{"formula": "Pt3Pb7", "sg": "Im-3m", "xc": "GGA-PBEsol", "cell volume per atom [Å3/atom]": 25}